First-principles data

* Y2Rh2CuSi3 in Amm2: r2SCAN plasma energy 3.9 eV, root mean square Fermi speed 0.50 ×10⁶ m/s, coupling weighted logarithmic mean phonon energy 20 meV, coupling weighted root mean square phonon energy 26 meV, lambda times mean square phonon energy 210 meV², phonon energy below which half of lambda lies 17 meV